Computed values

## MgO (Fm-3m), N on O's site next to N on O's site, charge -1, spin 1/2, about D2h symmetry, nucleus: Mg with 5 O at 2.11 to 2.13 Å and 1 N at 2.12 Å, 2.12 Å from the atom with the most spin, mean of 4 alike
DFT-HSE06 results
quadrupole coupling eQVzz/h of ²⁵Mg: -3.95 MHz
field-gradient asymmetry η: 0.01
net spin on the atom (in its Voronoi cell): 0.015 electrons
net s spin on the atom (in its PAW sphere): 0.001 electrons
net p spin on the atom (in its PAW sphere): 0.003 electrons
net d spin on the atom (in its PAW sphere): 0.002 electrons